| Formula | Space group | Case | lab value | Method | Remark | Result |
|---|---|---|---|---|---|---|
| monoclinic TiHfTe4 | P2/m, No. 10 | ultrathin sheet, 2L | - | r²SCAN+D3(BJ) | - | density of states within about 0.2 eV of the Fermi energy 0.270 states/eV per atom |
| monoclinic Ga2S2Se | C2/m, No. 12 | - | - | r²SCAN+D3(BJ) | - | density of states within about 0.4 eV of the Fermi energy 0.177 states/eV per atom |
| tetragonal Ni8Nb | I4/mmm, No. 139 | (100) surface, thickness t = 3.7 Å | - | hybrid DFT (HSE06) | - | density of states within about 0.2 eV of the Fermi energy 0.254 states/eV per atom; spin polarization near E_F -10.78 %; maximum spin magnetic moment on a single atom 0.888 μ_B |
| tetragonal GaNi3Ca2Ge4 | P-4m2, No. 115 | - | - | r²SCAN+rVV10 | - | density of states within about 0.4 eV of the Fermi energy 0.422 states/eV per atom |
| CaAu2Zn2Ga2 | R-3m | Ag substituting for Zn, 1 in 8 | - | DFT (r2SCAN) | - | substitution energy E_sub 0.2 eV |
| Al | P4132 | (001) surface, 8.7 Å film | Al (Fm-3m): mean surface energy 1.08 J/m² (at the melting point) | EAM (force field) | - | γ_surf 0.9 J/m^2 |
| monoclinic Sn2CaK2S4 | C2/m, No. 12 | (100) surface, thickness t = 19.5 Å | - | DFT (LDA) | doubtful: it includes the strain energy of another functional's geometry | γ_surf 0.3 J/m^2 |
| rhombohedral Co6Nb2Ta5 | R-3m, No. 166 | - | - | DFT (r2SCAN) | - | lattice parameter a 4.935 Å; cell parameter along the c axis 26.01 Å; calculated density 13.12 g/cm³; mean nearest-neighbor separation 2.540 Å; shortest interatomic distance 2.414 Å |
| cubic Ga2V3N | P4132, No. 213 | point defect P_N, on 1 of 4 sublattice sites | - | DFT (r2SCAN) | - | substitution energy E_sub 1.6 eV |
| monoclinic VMoTa4C6 | C2/m, No. 12 | (110) surface, thickness t = 8.8 Å | - | r²SCAN+rVV10 | - | density of states within about 0.2 eV of the Fermi energy 0.464 states/eV per atom |
| monoclinic Co5W | Pm, No. 6 | - | - | DFT (r2SCAN) | doubtful | maximum spin magnetic moment on a single atom 1.941 μ_B |
| trigonal Y3PS2 | P-3m1, No. 164 | (11-20) surface, thickness t = 7.8 Å | - | DFT (r2SCAN) | - | γ_surf 1.3 J/m^2 |